a-InGaZnO₄ at a low density of 5.53 g/cm³, Zn atom (bonded to 5 O at 1.99 to 2.32 Å), defect-free, quenched sample 1
functional: LAK on r²SCAN geometries
remark: such values missed their lab check; a learned potential made the glass
nuclear quadrupole coupling constant C_Q of ⁶⁷Zn: 28.9 MHz